Computed values

With DFT (PBEsol), we obtain for a (1 0 1) slab of CaLaCo₄As₄ (P4/mmm, #123) (slab thickness = 3.7 Å) a density of states within about 0.2 eV of the Fermi energy of 0.919 states/eV per atom, a spin polarisation near the Fermi level of -62.24 % and a largest local magnetic moment (spin contribution) of 0.734 μB.